{"compound": "FeIn2TeO8", "space_group": "Cmmm, no. 65", "system": "temperature: 600 K", "method": "r2SCAN+U", "third-order force as a percentage of the second-order force for classical thermal displacements": 22, "percent of heat-carrying phonon scattering due to four-phonon processes": 14, "percent of lattice heat conduction due to interband phonon tunneling": 12}